Relaxed structures from a DFT study of interstitial C near the interface of SiO2 on 4H-SiC(1-100)

They can include metastable forms and reference structures, such as a clean host or a free molecule. Learned potentials proposed many of the starting structures, and made any amorphous part.

A periodic cell (C161H8O138Si224, charge +2), relaxed in HSE06:
531
Lattice="12.3112 10.0772 0 -12.3112 10.0772 0 -0.1149 0.7693 25.09" pbc="T T T"
C -7.701 7.191 0.138
Si -4.679 5.169 0.194
Si 4.505 5.274 0.202
C -4.538 7.075 0.191
C 4.605 7.189 0.2
H -9.275 10.034 0.172
H 3.033 10.03 0.2
Si -4.692 15.111 0.198
Si 4.53 15.355 0.173
C 1.476 17.257 0.208
Si 1.475 5.293 0.328
C 7.63 7.101 0.327
C 1.49 7.184 0.256
Si 1.483 15.366 0.311
Si -1.562 5.149 0.369
C -1.565 7.04 0.382
Si -1.561 15.205 0.382
C -1.594 17.098 0.365
Si -6.143 7.769 1.048
Si 3.022 2.784 1.126
C -3.158 4.542 1.145
Si -9.253 7.762 1.113
Si 3.022 12.867 1.126
C -3.168 14.63 1.143
C -6.242 14.65 1.051
C 6.077 14.655 1.055
Si -3.13 2.704 1.246
Si -0.019 2.652 1.167
C -0.01 4.536 1.188
C 3.03 4.678 1.203
Si -3.097 7.758 1.207
Si -0.035 7.762 1.205
Si 3.028 7.767 1.167
Si 6.012 7.812 1.234
C -9.27 9.63 1.193
C -0.076 9.642 1.21
C 3.039 9.632 1.223
C -6.143 9.656 1.162
C -3.118 9.658 1.19
C 6.155 9.655 1.218
C 9.19 9.663 1.219
Si -6.223 12.737 1.155
Si -0.014 12.72 1.172
Si -3.128 12.752 1.249
Si 6.097 12.775 1.158
C -0.013 14.613 1.18
C 3.032 14.758 1.185
Si -0.016 17.839 1.181
C -0.083 19.712 1.2
Si 9.29 7.821 1.278
C 1.525 2.085 2.03
Si -10.807 10.271 2.048
Si -7.721 10.272 2.026
C -7.768 12.178 2.01
C 1.528 12.168 2.041
C 4.547 12.186 2.013
C -1.571 2.083 2.08
Si -4.648 10.259 2.1
Si -1.59 10.261 2.11
Si 1.491 10.275 2.064
Si 4.565 10.299 2.069
Si 7.657 10.282 2.14
Si 10.742 10.279 2.129
C -4.682 12.163 2.08
C -1.57 12.164 2.083
C 7.632 12.165 2.085
C -6.164 7.119 2.848
Si -6.203 5.221 2.88
Si -3.133 5.215 2.929
Si 6.1 5.209 2.911
C 3.044 7.139 2.944
C 6.117 7.112 2.934
Si -3.139 15.286 2.947
C -0.035 17.18 2.935
C 3.048 17.219 2.905
Si -0.031 5.202 2.962
Si 3.035 5.25 2.969
C -3.106 7.11 2.954
C -0.028 7.103 2.957
Si -0.028 15.278 2.959
Si 3.043 15.332 2.95
C -3.123 17.187 2.958
Si -1.572 2.71 3.848
Si 1.509 2.706 3.822
C -4.671 4.597 3.806
C -1.586 4.593 3.823
C 4.579 4.596 3.814
Si -4.651 7.735 3.816
Si -1.569 7.733 3.848
Si 1.499 7.75 3.848
Si -7.71 7.752 3.779
Si 4.566 7.759 3.846
C -10.815 9.636 3.822
C -7.719 9.641 3.803
C 1.494 9.638 3.837
C 4.583 9.645 3.834
Si -7.748 12.78 3.809
Si -4.665 12.777 3.845
Si -1.573 12.78 3.849
Si 1.51 12.787 3.826
Si 4.565 12.796 3.811
Si 7.648 12.791 3.848
C -4.673 14.673 3.812
C -1.589 14.672 3.819
C 1.508 14.677 3.842
C 4.581 14.683 3.806
Si 1.515 17.826 3.824
C 1.507 4.595 3.852
Si 7.65 7.748 3.858
C -4.646 9.625 3.851
C -1.579 9.624 3.861
C 7.663 9.627 3.874
C 10.735 9.623 3.868
Si -1.553 17.818 3.857
Si -0.027 0.188 4.736
C -0.033 2.082 4.711
Si -9.265 10.26 4.704
Si -6.191 10.262 4.713
Si -3.112 10.258 4.742
Si -0.038 10.264 4.736
Si 3.034 10.269 4.723
Si 6.114 10.273 4.736
C -9.273 12.156 4.701
C -6.205 12.157 4.693
C -3.115 12.159 4.721
C -0.034 12.163 4.713
C 3.039 12.163 4.705
C 6.106 12.162 4.696
C 9.198 12.159 4.723
Si 9.204 10.266 4.758
Si -4.657 5.229 5.593
Si -1.579 5.228 5.605
Si 1.499 5.226 5.629
Si 4.581 5.224 5.601
C -7.718 7.126 5.565
C -4.649 7.12 5.589
C -1.57 7.117 5.614
C 1.505 7.121 5.621
C 4.585 7.122 5.604
C 7.664 7.117 5.608
Si -4.657 15.302 5.607
Si -1.578 15.302 5.608
Si 1.503 15.306 5.621
Si 4.584 15.308 5.587
C -1.571 17.193 5.612
C 1.506 17.2 5.602
Si -0.04 2.709 6.49
C -3.112 4.597 6.482
C -0.049 4.597 6.5
C 3.046 4.594 6.499
Si -6.183 7.746 6.473
Si -3.11 7.744 6.495
Si -0.039 7.744 6.513
Si 3.045 7.744 6.507
Si 6.126 7.748 6.496
C -9.269 9.631 6.477
C -6.185 9.633 6.479
C -3.103 9.633 6.505
C -0.037 9.632 6.503
C 3.038 9.632 6.492
C 6.126 9.633 6.493
C 9.211 9.632 6.513
Si -9.275 12.78 6.477
Si -6.193 12.779 6.466
Si -3.107 12.781 6.5
Si -0.04 12.785 6.49
Si 3.036 12.786 6.479
Si 6.118 12.786 6.468
Si 9.205 12.786 6.501
C -6.196 14.668 6.469
C -3.11 14.672 6.484
C -0.047 14.675 6.496
C 3.048 14.676 6.493
C 6.115 14.672 6.463
Si -3.105 17.824 6.507
Si -0.031 17.821 6.508
Si 3.056 17.82 6.482
C -0.033 19.708 6.501
C -7.729 12.154 7.324
C 4.582 12.156 7.326
C -1.565 2.089 7.396
C 1.491 2.079 7.356
Si -10.807 10.263 7.38
Si -7.727 10.259 7.356
Si -4.645 10.263 7.374
Si -1.566 10.267 7.402
Si 1.498 10.265 7.386
Si 4.581 10.263 7.367
Si 7.668 10.267 7.383
Si 10.751 10.269 7.406
C -4.653 12.157 7.351
C -1.566 12.167 7.396
C 1.491 12.159 7.357
C 7.659 12.158 7.352
C -6.172 7.118 8.238
Si -6.193 15.301 8.242
Si 6.118 15.304 8.234
Si -3.106 5.23 8.265
Si -0.055 5.227 8.286
Si 3.049 5.222 8.29
C -3.105 7.122 8.266
C -0.043 7.119 8.291
C 3.056 7.117 8.281
C 6.142 7.116 8.253
Si -3.104 15.305 8.27
Si -0.053 15.304 8.285
Si 3.05 15.302 8.283
C -3.102 17.198 8.272
C -0.041 17.196 8.285
C 3.058 17.196 8.264
Si 1.482 2.698 9.128
C -4.659 4.596 9.09
C 1.485 4.588 9.147
Si -7.692 7.732 9.14
Si -4.641 7.749 9.149
C -7.719 9.616 9.117
C -4.633 9.634 9.141
C 4.593 9.615 9.125
C 7.68 9.633 9.147
Si -7.722 12.781 9.08
Si -4.651 12.784 9.122
Si 1.482 12.776 9.128
Si 4.589 12.783 9.081
Si 7.66 12.787 9.122
C -4.658 14.672 9.094
C 1.486 14.666 9.145
Si -1.562 2.715 9.188
C -1.588 4.606 9.208
C 4.604 4.593 9.166
Si -1.586 7.75 9.186
Si 1.507 7.744 9.16
Si 4.618 7.732 9.152
Si 7.674 7.749 9.159
C -10.813 9.63 9.154
C -1.558 9.639 9.176
C 1.496 9.63 9.158
C 10.756 9.638 9.178
Si -1.562 12.791 9.188
C -1.586 14.683 9.209
C 4.605 14.672 9.162
Si -1.581 17.826 9.189
Si 1.511 17.821 9.153
C -9.263 12.123 9.905
C -6.205 12.146 9.95
C 3.048 12.123 9.905
C 6.107 12.147 9.95
Si -9.253 10.227 10.007
Si 3.056 10.227 10.011
Si -6.185 10.264 9.99
Si -3.098 10.275 10.046
Si 6.127 10.265 9.994
Si 9.217 10.275 10.049
C -3.119 12.157 10.015
C 9.193 12.157 10.014
C -0.017 2.098 10.106
Si -0.026 10.273 10.088
C -0.018 12.176 10.105
Si -0.024 20.349 10.089
Si -4.664 5.235 10.837
Si -4.663 15.311 10.842
Si 1.479 5.236 10.915
C -7.647 7.113 10.921
C -4.633 7.134 10.928
C 1.517 7.127 10.93
C 4.666 7.112 10.932
C 7.681 7.133 10.936
Si 1.48 15.312 10.914
C 1.516 17.203 10.926
Si 4.647 5.219 10.98
Si -1.596 5.259 11.015
C -1.603 7.152 10.988
Si -1.595 15.333 11.019
Si 4.647 15.297 10.975
C -1.601 17.228 10.991
Si -9.278 12.777 11.602
Si 3.033 12.775 11.602
C 3.032 4.588 11.734
Si -6.244 12.751 11.703
Si 6.067 12.753 11.702
C 3.032 14.663 11.731
C -3.192 4.564 11.771
Si 3.108 7.696 11.774
Si -6.137 7.805 11.825
Si -0.031 7.767 11.802
Si 6.176 7.805 11.831
C -9.238 9.568 11.786
C 3.075 9.568 11.788
C -6.174 9.678 11.752
C -3.09 9.697 11.834
C 6.139 9.678 11.757
C 9.223 9.697 11.837
Si -3.103 12.761 11.788
Si 9.209 12.764 11.785
C -6.104 14.624 11.846
C -3.192 14.64 11.776
C 6.208 14.626 11.844
Si -0.03 17.839 11.807
Si 3.11 17.773 11.766
Si -0.014 2.755 11.923
C -0.047 4.652 11.92
Si -3.139 7.821 11.867
C -0.018 9.629 11.882
Si -0.013 12.828 11.924
C -0.046 14.725 11.921
Si -3.136 17.898 11.872
C -0.018 19.704 11.886
C 1.615 2.053 12.648
Si -7.72 10.279 12.64
Si 4.592 10.28 12.642
C -7.798 12.168 12.574
C -4.709 12.197 12.627
C 4.515 12.169 12.572
C 7.603 12.199 12.624
C -1.577 2.091 12.707
Si -10.738 10.225 12.688
Si 1.573 10.22 12.69
Si -4.664 10.33 12.665
Si 7.649 10.334 12.666
C 1.616 12.126 12.65
C -1.577 12.164 12.708
Si -1.549 10.293 12.791
Si 10.764 10.298 12.793
O -3.613 4.94 13.123
O -3.616 15.02 13.127
O 3.278 6.923 13.224
O 3.282 16.998 13.214
O -0.067 7.112 13.3
O -0.075 17.177 13.305
Si 2.986 5.332 13.44
O -5.926 7.502 13.45
Si 2.988 15.41 13.436
O 6.388 7.506 13.458
O -3.341 7.564 13.494
Si -5.155 14.521 13.506
Si 7.16 14.522 13.504
O -3.337 17.646 13.502
Si 0.083 5.519 13.602
Si 0.084 15.582 13.608
H -1.647 2.483 13.73
H -1.647 12.556 13.732
O 2.125 2.529 13.926
O 2.127 12.605 13.927
O -4.998 12.911 13.863
O 7.314 12.911 13.861
H -7.679 9.829 14.045
H 4.633 9.831 14.048
Si -8.546 12.855 14.108
Si 3.768 12.857 14.106
O 1.56 5.246 14.179
O -10.569 9.729 14.221
O -4.703 9.721 14.178
O 1.751 9.707 14.218
O 7.611 9.728 14.18
O 1.565 15.324 14.179
O 4.002 4.401 14.309
Si -4.654 8.094 14.323
Si 7.66 8.103 14.327
O 4.006 14.48 14.304
O -1.478 9.836 14.365
O 10.831 9.853 14.373
O -5.652 5.121 14.843
O -0.926 5.131 14.795
O -5.668 15.198 14.842
O -0.917 15.162 14.802
O -8.099 12.154 15.466
O 4.217 12.159 15.463
Si 1.783 8.999 15.667
O 2.806 17.818 15.727
Si 1.78 19.08 15.66
O 2.804 7.732 15.775
O -4.645 7.811 15.916
O 7.668 7.829 15.924
Si -1.112 9.408 15.889
Si -1.107 19.497 15.893
O 0.257 8.535 15.96
O 0.252 18.612 15.953
Si -0.943 4.68 16.343
O -1.213 3.082 16.353
O -7.206 6.413 16.428
O -1.271 13.16 16.44
Si -0.953 14.744 16.361
Si -6.19 15.231 16.364
Si 6.133 15.239 16.363
O 5.096 6.406 16.458
O -2.334 8.648 16.588
O -2.331 18.746 16.604
O 2.316 10.097 16.747
Si -8.295 7.526 16.794
Si 4.021 7.53 16.838
O -10.01 10.083 16.763
O -0.81 10.682 16.819
O 11.521 10.684 16.839
Si -8.086 12.906 16.897
Si 4.225 12.917 16.892
O -6.798 13.852 16.945
O 5.505 13.869 16.94
O 2.987 3.852 17.07
O 0.478 4.924 17.12
O -2.158 5.392 17.109
O -7.659 9.024 17.052
O 4.661 9.03 17.075
O 2.972 13.919 17.069
O 0.469 14.987 17.133
O -2.16 15.504 17.1
O -4.862 5.25 17.247
Si -3.781 8.323 17.223
Si 8.532 8.336 17.229
O -4.867 15.341 17.236
Si -0.575 2.058 17.422
Si -0.6 12.105 17.463
O 0.972 2.426 17.707
Si -8.684 10.14 17.703
Si 3.633 10.16 17.696
O 0.952 12.481 17.698
Si 1.57 3.931 17.813
Si 1.555 13.979 17.814
O -8.105 11.641 17.912
O 4.223 11.653 17.907
Si -3.493 5.506 18.007
O -4.5 9.602 17.969
O 7.822 9.612 17.996
Si -3.499 15.595 17.992
O 3.303 17.178 18.193
O -3.606 7.115 18.325
O 3.343 7.121 18.26
O -3.611 17.202 18.332
O -1.27 2.273 18.864
O -1.254 12.248 18.929
O -3.424 4.354 19.167
O -9.034 9.574 19.186
O 3.257 9.627 19.183
O -3.44 14.446 19.157
O 1.87 4.36 19.342
O 1.848 14.374 19.353
Si -8.816 7.999 19.522
Si -4.247 10.181 19.489
Si 8.122 10.19 19.505
Si 3.4 8.062 19.572
O -2.671 9.807 19.624
O 9.716 9.802 19.572
O -4.405 11.842 19.745
O 7.964 11.831 19.813
O -7.309 7.754 20.018
O -0.197 18.355 20.009
O 4.875 7.844 20.211
O -0.542 8.22 20.336
Si -3.749 13.287 20.274
Si 8.613 13.314 20.33
Si -0.956 2.24 20.449
Si -1.296 19.485 20.44
O 2.159 7.677 20.502
O -5.209 9.314 20.51
O 7.16 9.29 20.535
Si -1.017 12.272 20.528
O 2.37 17.626 20.572
Si -1.59 9.404 20.747
Si 1.267 4.398 20.835
O 11.739 10.786 20.845
Si 1.238 14.438 20.84
O 0.238 3.167 20.981
O 0.463 5.796 21.019
O 0.179 13.233 21.02
O 0.48 15.882 20.976
Si 0.824 17.467 20.954
O -2.34 2.767 21.091
Si 0.672 7.399 21.058
Si -6.121 8.057 21.055
Si 6.182 8.086 21.098
O -0.753 10.764 21.062
O -2.411 12.878 21.086
O -5.313 6.668 21.28
O 7.002 6.677 21.262
O -4.567 14.191 21.414
O 7.852 14.232 21.473
O -2.036 18.802 21.692
O 2.474 4.194 21.935
O -2.571 8.96 21.946
O 2.441 14.232 21.94
Si -4.463 15.65 22.084
Si -4.457 5.627 22.187
O -2.922 16.304 22.177
O -3.025 6.413 22.391
O -6.858 8.335 22.467
O 0.628 18.031 22.464
O 0.647 7.915 22.58
O 5.589 8.331 22.608
Si -2.452 17.73 22.709
Si -2.903 7.892 23.076
O 8.209 8.348 23.112
O 2.964 8.943 23.146
O -9.379 8.998 23.128
Si 2.747 4.529 23.49
Si 2.741 14.586 23.488
Si -7.829 8.925 23.588
Si 4.49 8.916 23.642
Si 1.4 18.876 23.607
O -4.969 5.448 23.73
Si 1.417 8.795 23.664
O -11.582 10.295 23.679
O 0.791 10.31 23.715
O -7.319 10.482 23.729
O -4.865 15.623 23.683
O 4.096 5.448 23.773
O 4.978 10.476 23.772
O 4.088 15.493 23.76
O 1.463 5.432 23.918
O -4.288 8.238 23.908
O 7.644 10.872 23.948
O 10.47 10.907 23.913
O -4.654 10.986 23.872
O -1.81 10.957 23.911
O 1.451 15.498 23.904
H -1.649 15.588 24.049
O -1.716 18.153 24.05
H -1.617 5.496 24.052
O -1.643 8.129 24.074
C 7.792 8.185 24.209
Si -0.34 1.036 24.575
O 2.865 3.284 24.566
Si -0.321 11.115 24.581
Si -6.131 11.189 24.558
Si 6.157 11.182 24.61
Si -3.234 11.286 24.615
Si 9.073 11.289 24.642
O 2.854 13.345 24.571
O -0.12 2.649 24.776
O -0.093 12.734 24.783
O -6.346 12.803 24.755
O 5.981 12.783 24.774
O -3.234 12.915 24.829
O 9.055 12.895 24.832
